DFT-PBEsol predicts that a Bi atom occupying a Hf lattice site in Co2HfSi2 (I4/mmm) (substituted fraction x = 1/5) has a density of states within about 0.4 eV of the Fermi level of 0.578 states/eV per atom. DFT-r2SCAN predicts that a Si atom occupying a Ga lattice site (site 2 of 3) in In4Ga3BP8 (P2) (substituted fraction x = 1/6) has a lattice constant a of 5.567 Å, a lattice constant b of 10.98 Å, a lattice constant c of 5.618 Å, a mean distance from the doped site to its 4 nearest neighbours of 2.292 Å and a change in volume per atom of -0.357 %.